DFT results

At the HSE06 level, a Zn atom (bonded to 3 O at 1.98 to 2.12 Å and 1 C at 2.00 Å; bonded to the added C; 3.6 Å into the amorphous InGaZn4O7 from the interface) at C on O's site with added H (charge -1; 1.6 Å into the amorphous InGaZn4O7 from the interface) in a stack of all-amorphous Al₂O₃-on-InGaZn₄O₇ stack (remark: one small model of the interface; a lower structure may be missing) shows an IAO partial charge on Zn in the ground state of 1.41 e.

At the r²SCAN+rVV10 level, a full inhibitor layer of imidazole (bound by imidazole → imidazole*) on amorphous SiO2 with 4.1 OH per nm² (1.45 nm² cell, 4.8 molecules per nm²) (remark: one patch of a glass that a learned potential made; some protons have moved; the slab has a lower form; this layer may not form) shows a mean charge of a molecule's largest adsorbed fragment from Bader analysis of 0.14 e and a supercell dipole moment change from the uninhibited surface, positive when the positive end points to the vacuum of 0.62 e Å.

At the r2SCAN level, Mo substituting for Si at the (011) twin boundary in C54 TiSi2 (most stable site, one solute atom per 1.13 nm², with a the shortest axis and c the longest) shows a shortest Mo-Si distance from the solute of 2.45 Å, a shortest Mo-Ti distance from the solute of 2.55 Å, a Bader charge of solute Mo of -0.16 e and a V_Vor(Mo solute) of 14.3 Å3.

According to r²SCAN + one-dimensional multiphonon theory with HSE06 coupling, a Si_N center in gallium nitride (GaN) (net spin 2 μB at charge +1 and 1 μB at charge 0) (remark: one charge is never the lowest (negative U); the same atoms are lower as another defect; the carrier changes its orbital on the way; from an extrapolated curve; such values missed their lab check badly, and real capture can be far faster) has a direct NMP hole capture cross section, 300 K, charge state 0 of 5.7e-15 cm².

According to HSE06, a-Al₂O₃/a-InGaZnO₄ interface with a nearby oxygen vacancy (6.6 Å into the amorphous InGaZnO4 from interface 2, at a site bonded to 2 Ga + 1 In + 1 Zn) (remark: one site in one model; one charge is only metastable; the glass itself may hold the carrier; includes a wider rearrangement of the stack; not converged with the cell's size; a lower structure may be missing; this method missed its lab check) has a trap energy ET − EV for the +2/+1 transition, with respect to the a-InGaZnO₄ valence band of 2.76 eV, a thermodynamic transition level (+2/+1), energy below the conduction band minimum of amorphous InGaZnO₄ of -0.13 eV, a trap energy ET − EV for the +2/+1 transition, with respect to the a-Al₂O₃ valence band of 2.69 eV and a thermodynamic transition level (+2/+1), energy below the conduction band minimum of amorphous Al₂O₃ of 2.74 eV.

At the PBEsol level, In-doped wurtzite GaN with In on 33.3% of cation sites ((0001) film at 0% biaxial strain, one quasi-random Ga32In16N48 cell, uniform polarization reversal through the layered hexagonal structure) (remark: not checked against measurements) shows a ΔEsw (switching barrier) of 497.9 meV per formula unit, an energy difference between the reversed and initial states at fixed dopant positions of 0.1 meV per formula unit and a half of the polarisation reversal 2P_s along the c-axis of 123.9 μC cm⁻².

According to harmonic transition-state theory on RPBE//rev-vdW-DF2, the surface reaction SiH₂Cl(a) → SiH₂(a) + Cl(a) on the Si termination of hexagonal MoSi₂(101̄1) (remark: the path may rise further; only an estimate, as no saddle converged) has a common logarithm of the rate constant of the back reaction in s⁻¹ per site, at 300 °C and unit coverages of 8.4.

At the HSE06 (partly with r²SCAN force constants) + T-matrix and Boltzmann transport level, a Feᵢ center in zinc-blende GeSi (ordered model, neutral, 2 unpaired electrons, 1e20 defects/cm³) (remark: the same calculation in r2SCAN missed its lab check; leaves out scattering by the defect's spin or reorientation; from a small supercell, whose images affect the defect strongly; the real, disordered material conducts heat much less well) shows a κ_lat at 300 K with boundary scattering (L = 20 nm) of 8.83 W/mK, a κ_lat at 300 K with boundary scattering (L = 100 nm) of 20.2 W/mK and a κ_lat at 300 K with boundary scattering (L = 1000 nm) of 41.3 W/mK.